{"formula": "ZnNi₄Pt", "sg": "Cmmm", "case": "spin-polarized, FM", "xc": "r2SCAN meta-GGA", "magnetic moment [μB/atom]": 0.42}
{"formula": "Fe", "sg": "Fm3̄m", "case": "[001], [110] shear strain component = +2.4%", "xc": "DFT (PBEsol)", "magnetic moment [μB/atom]": 0.48, "observed": "unstrained Fe (Im-3m): saturation moment per atom = 2.22 μB (ground state)"}